Computed values

We ran LDA on NbWMo6 [P4/mmm] and found that its DOS near EF (about ±0.2 eV) is 0.537 states/eV per atom. When HfPdAs [P-62m] is calculated with PBEsol, the volume per atom is 16.6 Å³ per atom. When CuCoAl [P-62m] is calculated with r²SCAN, the DOS near EF (about ±0.2 eV) is 0.343 states/eV per atom, the spin polarization near EF is 5.08 % and the maximum spin magnetic moment on a single atom is 1.532 Bohr magnetons. We ran PBEsol on CuSn2Bi [P2_1/m] and found that its volume per atom is 23.0 Å³ per atom.